First-principles data

According to r2SCAN, a defect pair of Sn at a substitutional site and N at a substitutional site in alpha-Ge (experimental lattice constants, q = -1) (remark: such values missed their lab check; one k-point can split like atoms by about 0.3 eV) has an average initial-state Ge 2p core-level shift (CLS, binding-energy scale) from pristine bulk for 2 atoms in the shell 4.4 Å from the defect center, lower in value of the shell's 2 environments of -0.47 eV, an initial-state ΔEB(Ge 2p) w.r.t. perfect crystal (avg. of 2 atoms at r = 4.4 Å from defect center, higher-valued of 2 site types at this r) of -0.13 eV, an initial-state EB(defective) − EB(pristine) for Ge 2p, averaged over 2 atoms 4.6 Å from the defect center of -0.24 eV and an initial-state EB(defective) − EB(pristine) for Ge 2p, averaged over 2 atoms 4.7 Å from the defect center of -0.29 eV.